| formula | space group | case | functional | remark | result |
|---|---|---|---|---|---|
| zinc blende GaP | F-43m | substitutional Ag impurity at the Ga site (AgGa), net spin 3 μB at charge +1 and 2 μB at charge 0 | r2SCAN meta-GGA | the spin is unsure; a lower electronic state was found; one charge would lose its carrier to a band; such values missed their lab check | reorganisation energy λ for q = +1, starting at the q = 0 equilibrium geometry 0.11 eV; Huang–Rhys S of the final charge state +1 after a vertical transition at the geometry of charge state 0 6.2; effective vibrational quantum ħΩ at charge +1 along the generalized coordinate Q between charge states +1 and 0 15 meV; reorganisation energy λ for q = 0, starting at the q = +1 equilibrium geometry 0.12 eV; Huang–Rhys S of the final charge state 0 after a vertical transition at the geometry of charge state +1 6.5; effective vibrational quantum ħΩ at charge 0 along the generalized coordinate Q between charge states +1 and 0 16 meV |
| a-InGaZnO (In:Ga:Zn = 1:4:1) | - | O atom (bonded to 2 Ga and 1 Zn; 2.91 Å from the defect) at an O vacancy (charge +2; the missing O was bonded to 3 Ga; nearest metals Ga at 2.3 Å, Ga at 2.3 Å, Ga at 2.9 Å, Zn at 3.0 Å and Ga at 3.0 Å) | r2SCAN meta-GGA | such values missed their lab check; a learned potential made the glass; includes a lasting rearrangement of the glass | electric quadrupole coupling constant C_Q of the O-17 nucleus 5.35 MHz; asymmetry ηQ of the quadrupole coupling tensor 0.70 |
| beta-Ga2O3 | C2/m | S–vacancy complex (SO–VO), on the O site with 3 Ga neighbours at a mean 1.91 Å and the O site with 3 Ga neighbours at a mean 1.87 Å, net spin 1 μB at charge +1 and 0 μB at charge 0, in a metastable form at charge +1 | r2SCAN meta-GGA | one charge is never the lowest (negative U); such energies were too low in their lab check | vertical optical emission energy, conduction band to defect, charge +1 before capture 0.75 eV; vertical photoionization energy for electron emission from charge state 0 2.82 eV |
| BN | F-43m | C–C complex (CB–CN), charge 0, C3v symmetry, atom: one of the defect's two C, with 1 C and 3 B as neighbours | r2SCAN meta-GGA | - | Einstein frequency along the stiffest axis (all other atoms fixed) 1009 1/cm; Einstein-oscillator wavenumber ν̃_E for one atom vibrating along its second-stiffest axis in an otherwise rigid lattice 1007 1/cm; Einstein wavenumber along the softest principal axis (all other atoms fixed) 1005 1/cm |
| initially bare Rh(111), after adsorbing 8.0 F per nm² | - | reaction F(g) → F(surface), 0.75 nm² cell | rev-vdW-DF2//r²SCAN+rVV10 | r2SCAN+rVV10 missed its lab check; r2SCAN+rVV10's magnetism here may be an artefact | ΔEr averaged over coverage from 0 to this value -3.64 eV |
| a-HfO2 with F coverage of 6.7 nm⁻² | - | C atom (bonded to H and 2 C) of intact adsorbed acetylacetone (enol), coverage 0.84 per nm² | r²SCAN on r²SCAN+rVV10 geometries | one small patch, and a learned potential made the glass; the surface is metastable, as it has a lower form | Bader atomic charge q(C) in the electronic ground state 0.10 e; C Bader charge (core-hole state, incl. hole charge) -1.25 e; Bader electrons gained by the adsorbate upon core-hole creation (overestimates the charge transfer) 0.11 |
| initially bare Mo(110), then modified (added Br: 7.2 per nm²) | - | recoil ejection of MoBr from the surface, kick along the outward normal to the group MoBr as a whole with ligands that it shared with its neighbours, which has 10 Mo-Mo, 1 Mo-Br and 2 Br-Mo bonds to the surface and whose Mo lies 2.07 Å below the highest atom, 0.84 nm² cell at 0 K, one trajectory after a recoil of 11.04 eV | r²SCAN molecular dynamics | - | magnetization integrated over the atomic spheres of the MoBr at 15.76 fs 0.00 Bohr magnetons; magnetization integrated over the atomic spheres of the MoBr at 32.77 fs 1.39 Bohr magnetons; magnetization integrated over the atomic spheres of the MoBr at 51.35 fs 2.54 Bohr magnetons; magnetization integrated over the atomic spheres of the MoBr at 71.94 fs 3.13 Bohr magnetons; magnetization integrated over the atomic spheres of the MoBr at 99 fs 3.51 Bohr magnetons; magnetization integrated over the atomic spheres of the MoBr at 128.31 fs 3.74 Bohr magnetons |
| monoclinic P21/c ZrO2 co-doped with Sc (6.25%) and W (3.12%) on the cation sublattice | - | stress-free, one quasi-random Zr29Sc2WO64 cell | r²SCAN+rVV10 | - | density 5.877 g/cm³; effective frequency of the polar lattice vibrations 347 1/cm |
| atomic Cl on the Mo/Si-terminated tetragonal MoSi2(110) surface | - | 1.9 Cl atoms/nm², most stable site | rev-vdW-DF2 | - | lowest of the three vibrational frequencies of Cl (host atoms fixed) 41 1/cm; wavenumber ν̃ of the second highest of three localised chlorine vibrations in a static lattice 62 1/cm; Cl vibrational frequency (highest of three modes, frozen lattice) 273 1/cm |
| amorphous InGaZnO4 with 6.9 OH per nm² | - | band of the antisymmetric Si-C stretch of CH3 bonded to Si (mixed with the rock of CH3 bonded to Si; skeletal bend at Si bonded to two C and two O; one mode per cell) at the reacting site after the step O-H* + O-SiMe2(NMe2)* → (O)2SiMe2* + HNMe2 (earlier: SiMe2(NMe2)2 binds at O-H and loses NMe2 as HNMe2), 1.2 nm² cell | r²SCAN+rVV10 | such values missed their lab check in r2SCAN+rVV10; one small patch, and a learned potential made the glass; the product may have lower forms | band position (harmonic approximation) 783 1/cm; harmonic wavenumber after deuteration (H → D) 696 1/cm |
| gaseous PtBr2 | - | name: platinum dibromide | G0W0@ωB97X-D3(BJ)//ωB97X-D3(BJ) | not checked against measurements | ionisation energy of occupied level 1, counted from the highest, degenerate levels grouped 10.2 eV; ionisation energy of occupied level 2, counted from the highest, degenerate levels grouped 10.3 eV; ionisation energy of occupied level 3, counted from the highest, degenerate levels grouped 10.6 eV; ionisation energy of occupied level 4, counted from the highest, degenerate levels grouped 10.6 eV; ionisation energy of occupied level 5, counted from the highest, degenerate levels grouped 10.9 eV; ionisation energy of occupied level 6, counted from the highest, degenerate levels grouped 11.4 eV |
| ordered Hf0.5Zr0.5O2 | Pc | Ga–vacancy complex (GaHf–VO), on the O site with 2 Hf + 1 Zr neighbours at a mean 2.11 Å, net spin 1 μB at charge -2 and 0 μB at charge -3 | DD-r²SCAN | it has rearranged away from the named sites; such barriers missed their lab check, and real ones can be far lower | Eb,n (classical, CC diagram, q = -2 before capture) 0.01 eV; electron capture barrier from Marcus theory (initial charge state -2) 0.01 eV |
| WOF4 + SiH3N(CH3)2 → WO(N(CH3)2)F3 + SiH3F (ligand exchange, gas phase) | - | - | PBE0-D3(BJ)//ωB97X-D3(BJ) (ωB97X-V for some structures) | not checked against measurements | enthalpy of activation at 298 K (singlet pathway, from separated reactants) -20.2 kJ/mol |
| the reaction Pt(CH3)2(CO)2* → Pt(CH3)(CO)2* + CH3* on Si-terminated PtSi(011) (axes b < a < c) precovered with 3.8 CH3 per nm² | - | 1.58 nm² cell | optB88-vdW//rev-vdW-DF2 | the same calculation in rev-vdW-DF2 missed its lab check on clean surfaces' barriers | barrier height from the adsorbed reactant to the transition state 0.40 eV; energy of the activated complex relative to the reactant in the gas phase -0.99 eV; TS energy shift, covered minus clean surface, gas-referenced 0.09 eV |
| alpha-cristobalite SiO2 (101) surface carrying 4.9 × 10¹⁴ single silanols/cm² | - | band of the Hf-O stretch of O bonded to Hf and In (mixed with the motion of the slab's own bonds; one mode per cell) at the reacting site after the step Hf-O-H* + InMe3 → Hf-O-InMe2* + CH4 (earlier: HfCl4 binds at O-H and loses Cl as HCl, then H2O replaces the grafted group's Cl with OH, releasing HCl (three times)), 1.6 nm² cell | r²SCAN+rVV10 | the product may have lower forms | mean bond length ⟨r⟩ of the stretching bonds 1.942 angstrom; bond-projected interatomic force constant in Cartesian coordinates 19.0 eV/Å² |
| ferroelectric orthorhombic (Pca2_1) HfO2(001) sandwiched between CoAl(110) electrodes under short-circuit conditions | - | 8 cation planes thick, CsCl-type CoAl strained to fit the film, abrupt single-domain model, polarization counted from cubic fluorite | r²SCAN+rVV10 | not checked against measurements; the electrode is strained by up to 7.3% | out-of-plane electric field Ez inside the film (negative if antiparallel to P) 7.3 MV/cm |
| F at the (21-31) twin boundary in hcp Ru | - | one solute atom per 0.93 nm² | r2SCAN meta-GGA | this method missed its lab check | solute segregation energy to the lowest-energy site from a substitutional site in bulk Ru (negative if bound) -2.18 eV |
| cubic O3Y2 | Ia-3 | Ca–Ge complex (CaY–GeY), in its lowest form at each charge | r2SCAN meta-GGA | not checked against measurements | defect relaxation volume for q = 0 -7.8 Å3; lower bound over defect orientations of the formation energy change per unit tensile biaxial strain in the (001) plane, defect charge 0 23 meV/%; (dE_f/dε_∥)_max over orientations, (001) biaxial strain, tension positive, q = 0 103 meV/%; rate of change of the formation energy with uniaxial-stress tensile strain along [110], q = 0, lowest value over orientations -11 meV/%; dE_f/dε for uniaxial stress ∥ [110] (ε > 0 in tension, q = 0, max. over orientations) 42 meV/% |
| bare β-Si3N4(0001) | - | surface Si atom (bonded to 3 N, and to N of the adsorbate; 0.2 Å below the adsorbate-free surface's top heavy atom) beside intact adsorbed SiMe3(NHSiMe3), coverage 0.67 per nm² | PBEsol ΔSCF on r²SCAN+rVV10 geometries | its lab check passed, but had no case like this; the surface is metastable, as it has a lower form; at best metastable, as a reacted form is lower | Si 2p3/2 core ionization energy (relative to the vacuum level of the surface with no adsorbate, calibrated using one experimental peak) 106.92 eV; ΔEB(Si 2p3/2) relative to the substrate line 0.19 eV |
| reaction IrCp(CO)2* → Ir(CO)2* + (Cp)* on Ir(111) precovered with 7.4 O per nm² | - | 1.61 nm² cell | r²SCAN+rVV10//rev-vdW-DF2 | the same calculation in rev-vdW-DF2 missed its lab check on clean surfaces' barriers; the barrier may be far too high, as the path may not begin at the reactant's lowest pose; DFT didn't follow the whole path; it binds differently on the clean surface | TS energy shift, covered minus clean surface, gas-referenced 1.85 eV |
| amorphous indium zinc oxide with an atomic In:Zn ratio of 1:1 | - | O atom (bonded to 2 In and 2 Zn; 3.91 Å from the defect) at an O vacancy holding one H (charge +1; as H on metal; the missing O was bonded to 1 In and 2 Zn; nearest metals Zn at 1.7 Å, Zn at 1.9 Å, In at 2.2 Å, Zn at 3.3 Å and Zn at 3.5 Å) | r2SCAN meta-GGA | such values missed their lab check; a learned potential made the glass | electric quadrupole coupling constant C_Q of the O-17 nucleus -2.63 MHz; asymmetry ηQ of the quadrupole coupling tensor 0.69 |
| amorphous In-Ga oxide (In:Ga = 2:1) | - | O atom (bonded to 2 In and 2 Ga; to 2 In and 1 Ga without the defect; 2.53 Å from the defect) at an O vacancy holding two H (charge 0; as two H on metals; the missing O was bonded to 2 In and 2 Ga; nearest metals In at 1.9 Å, Ga at 2.1 Å, In at 2.1 Å, Ga at 2.9 Å and Ga at 3.4 Å) | r2SCAN meta-GGA | such values missed their lab check; a learned potential made the glass; includes a lasting rearrangement of the glass | electric quadrupole coupling constant C_Q of the O-17 nucleus 4.10 MHz; asymmetry ηQ of the quadrupole coupling tensor 0.38 |
| one Cl atom on free-standing graphene with a divacancy whose 4 rim atoms each carry one H | - | at the transition state for passing through | rev-vdW-DF2 on r²SCAN+rVV10 geometries | - | net spin magnetic moment μs 0.94 Bohr magnetons |
| amorphous In-Ga-Zn oxide (In:Ga:Zn = 2:1:3) | - | O atom (bonded to 4 Zn; 3.33 Å from the defect) at an O vacancy (charge +2; the missing O was bonded to 1 Ga and 3 Zn; nearest metals Zn at 2.3 Å, Zn at 2.4 Å, Zn at 2.6 Å, Ga at 3.0 Å and Zn at 3.4 Å) | HSE06 on r²SCAN geometries | such values missed their lab check; a learned potential made the glass | electric quadrupole coupling constant C_Q of the O-17 nucleus 4.06 MHz |
| atomic Co on a single ZrS2 sheet (1T polytype, isolated adatom) | - | - | r²SCAN+rVV10 | may depend on the cell and k-mesh | shortest interatomic distance to S at the top of the lowest hopping barrier 2.15 angstrom; perpendicular height at the transition state for the most favourable hop, referenced to the clean surface's highest atom 0.87 angstrom; Bader charge at the transition state for the most favourable hop 0.64 e; magnitude of the adatom's Hirshfeld spin moment at the transition state of the lowest-barrier hop 1.93 Bohr magnetons |
| alpha-quartz GeO2 | - | substitutional Al impurity at the Ge site (AlGe), net spin 2 μB at charge +1 and 1 μB at charge 0, in a metastable form at charge +1 | HSE06 hybrid DFT | such energies were too low in their lab check | vertical optical emission energy, conduction band to defect, charge +1 before capture 3.99 eV; vertical photoionisation energy for hole release from charge state +1 1.60 eV |
| monoclinic O2Zr | - | C–Y complex (CO–YZr), in its lowest form at each charge | HSE06 hybrid DFT | not checked against measurements | defect relaxation volume for q = 0 8.9 Å3 |
| MgO | Fm-3m | Li–Na complex (LiMg–NaMg), in its lowest form at each charge | HSE06 hybrid DFT | the pair may not be bound; not checked against measurements | V_rel (q = -2, EF = VBM) 7.6 Å3; V_rel (q = -2, EF = CBM) -13.0 Å3; biaxial strain coefficient of the defect formation energy ((001) plane, tensile positive), lowest value over all orientations, charge state -2, Fermi energy at the valence-band edge -114 meV/%; maximum dE_f/dε over defect orientations for biaxial tensile strain in the (001) plane, q = -2, EF at the VBM -105 meV/%; lowest slope of formation energy vs. tensile strain among defect orientations, uniaxial stress along [110], charge -2, Fermi level at the valence band maximum -59 meV/%; strain coefficient of the formation energy (tension positive) for uniaxial loading along [110] with free lateral relaxation, most positive over orientations, charge -2, Fermi level at EV -50 meV/% |
| amorphous gallium zinc oxide with an atomic Ga:Zn ratio of 1:1 | - | Ga atom (bonded to 4 O at 1.81 to 1.90 Å) (the 2nd highest in coupling of 3 such), defect-free, quenched sample 3 | r2SCAN meta-GGA | such values missed their lab check; a learned potential made the glass; the sign means little, as η is near 1 | nuclear quadrupole coupling constant C_Q of ⁷¹Ga 15.6 MHz; asymmetry ηQ of the quadrupole coupling tensor 0.97 |
| wurtzite OZn | - | substitutional Te impurity at the O site (TeO), net spin 0 μB at charge +4 and 1 μB at charge +3, in a metastable form at charge +3 | r2SCAN meta-GGA | the same atoms are lower as another defect; one charge is never the lowest (negative U); an unsure charge correction; one charge would lose its carrier to a band; such values missed their lab check | reorganisation energy λ for q = +3, starting at the q = +4 equilibrium geometry 1.21 eV |
| gas-phase dissociative electron attachment e⁻ + CoCp(C4H6) → Co(C4H6)⁻ + Cp | - | ligand: butadiene | r²SCAN-D4//ωB97X-D3(BJ) | not checked against measurements; the double hybrid and the other functionals disagree; a ground state's spin is unsure | thermodynamic threshold (T = 0 K) 3.76 eV |
| GaN(0001) with 75% of the surface Ga atoms terminated by NH2 and 25% by NH3, after adsorption of 1.0 HF/nm² | - | 1.05 nm² cell | rev-vdW-DF2//r²SCAN+rVV10 | the polar slab has an unscreened field | vacuum level shift relative to the unmodified surface, referenced to the electrostatic potential deep in the slab -0.14 eV |